DFT results

We ran r2SCAN on V_Mg⁰ (site 2 of 2) in Mg₂CdTeO₆ (R3, #146) (periodic cell with 40 atoms) and found that its average outward displacement of the defect's nearest neighbors is 0.147 Å and its maximum host-atom displacement is 0.189 Å.